DFT results

Formula	Symmetry	System	Method	Result
HfV$_{2}$CN$_{2}$	I4mm, tetragonal	-	MACE-MPA-0 (machine-learned potential)	single-crystal elastic constant C44 98.84 GPa; Voigt-Reuss-Hill Poisson ratio ν$_{VRH}$ 0.279; polycrystalline P-wave velocity 7.102 km/s; transverse sound velocity v$_{t}$ of the polycrystalline aggregate 3.933 km/s; θ$_{D}$ from the mean sound velocity 602.7 K
ordered SrPdMnSi$_{0.5}$Ge$_{1.5}$	C2, monoclinic	-	PET-OMat-S (machine-learned potential)	atomic volume 19 Å³ per atom
ZnWN$_{2}$	P6$_{3}$/mmc, hexagonal	(10$\bar{1}$0) biaxial strain, ε = -0.75%	DFT (PBEsol)	total energy per atom referenced to zero strain 2.417 meV per atom; average in-plane stress (tensile positive) -4.403 GPa
VIrO$_{4}$	Cmmm, orthorhombic	-	TPSS	density of states N(E) averaged over approximately E$_{F}$ ± 0.2 eV 0.601 states/eV per atom; spin polarisation near the Fermi level 49.25 %; maximum site-projected spin moment 0.841 Bohr magnetons